Computed values

bare TiN(100), reaction MoO2Cl2 → MoO2Cl* + Cl* at a full inhibitor layer of bis(dimethylamino)dimethylsilane (bound by SiMe2(NMe2)2 → SiC4H12N* + C2H6N*; 1.1 per nm²), less one molecule per cell,, 1.78 nm² cell by optB88-vdW//r2SCAN+rVV10 (remark: not checked against measurements; its electronic state is in doubt) -> ΔE‡ relative to the separated reactants -3.86 eV, activation energy E<sub>a</sub> referenced to the adsorbed state 0.80 eV, ΔE‡ shift of the TS level by the inhibitor (inhibited − uninhibited, best site on each) -0.38 eV, reaction energy from the separated reactants to the adsorbed products -4.10 eV
bare (111) face of copper, reaction SiMe2(nOct)(NMe2) → SiMe2(nOct)* + NMe2* (SiMe2(nOct)(NMe2) = (dimethylamino)dimethyl(octyl)silane), lateral cell area: 1.48 nm² by RPBE//r2SCAN+rVV10 (remark: not checked against measurements) -> reaction energy from the separated reactants to the adsorbed products 2.24 eV